Calculated properties

At the MS-B86bl level, HfSnS₂Te₂ (space group P3m1, no. 156) shows a density of states N(E) averaged over approximately EF ± 0.4 eV of 0.290 states/eV per atom.